First-principles data

compound & symmetry & theory & density of electronic states g(E) within roughly 0.4 eV on either side of the Fermi level [states/eV per atom] \\
\hline
Ga₄AsBi₃ & P4̄3m & HSE12s & 0.036 \\